DFT results

Within r²SCAN-D4//ωB97X-D3(BJ), the gas-phase dissociative ionization e⁻ + PCl2(NHMe) → PCl2⁺ + NHMe + 2 e⁻ (remark: not checked against measurements) is found to have a thermochemical onset at 0 K of 11.72 eV.
Within ωB97M-V//ωB97X-D3(BJ), the gas-phase dissociative electron attachment e⁻ + BEtCl → BCl⁻ + C2H5 (remark: not checked against measurements) is found to have a thermochemical onset at 0 K of 2.66 eV.
Within ωB97M-V//ωB97X-D3(BJ), the gas-phase dissociative ionization e⁻ + GaF3(SMe2) → GaF3 + Me2S⁺ + 2 e⁻ (remark: not checked against measurements) is found to have a thermochemical onset at 0 K of 9.89 eV.
the gas-phase ion-pair formation e⁻ + B(OEt)2 → B(OEt)⁻ (as loosely held pieces) + OEt⁺ (rearranged) + e⁻ was studied in r²SCAN-D4//ωB97X-D3(BJ) (remark: not checked against measurements), where its thermochemical onset at 0 K equals 9.12 eV.
the Cl⁻ + H channel of DEA to gaseous HCl was studied in B2GP-PLYP-D3(BJ)//ωB97X-D3(BJ) (remark: not checked against measurements), where its thermochemical onset at 0 K equals 0.75 eV.
Within CCSD(T)//ωB97X-D3(BJ), the gas-phase ion-pair formation e⁻ + InMe(NEtMe) → In(NEtMe)⁺ + CH3⁻ + e⁻ (remark: not checked against measurements) is found to have a thermochemical onset at 0 K of 7.60 eV.
the Sn(OH)⁻ + Cl dissociation channel of electron attachment to an isolated SnCl(OH) molecule was studied in ωB97M-V//ωB97X-D3(BJ) (remark: not checked against measurements), where its thermochemical onset at 0 K equals 3.36 eV.
Within ωB97M-V//ωB97X-D3(BJ), the gas-phase dissociative electron attachment e⁻ + nBuNH2 → NH2CH2CH2 + C2H5⁻ (parent molecule: butylamine) (remark: not checked against measurements) is found to have a thermochemical onset at 0 K of 3.97 eV.
the gas-phase electron-impact dissociative ionization CFBrI2 + e⁻ → Br⁺ + CFI2 + 2e⁻ was studied in r²SCAN-D4//ωB97X-D3(BJ), where its thermochemical onset at 0 K equals 14.12 eV.
the gas-phase electron-impact dissociative ionization SbCl2(NCO) + e⁻ → Cl⁺ + SbCl(NCO) + 2e⁻ was studied in B2GP-PLYP-D3(BJ)//ωB97X-D3(BJ) (remark: not checked against measurements), where its thermochemical onset at 0 K equals 16.24 eV.
the gas-phase dissociative ionization e⁻ + WH4 → WH3 + H⁺ + 2 e⁻ was studied in CCSD(T)//ωB97X-D3(BJ) (remark: not checked against measurements), where its thermochemical onset at 0 K equals 16.51 eV.
Within B2GP-PLYP-D3(BJ)//ωB97X-D3(BJ), the gas-phase dissociative ionization e⁻ + Ta(O)Me3 → Ta(O)Me2 + CH3⁺ + 2 e⁻ (remark: not checked against measurements) is found to have a thermochemical onset at 0 K of 13.26 eV.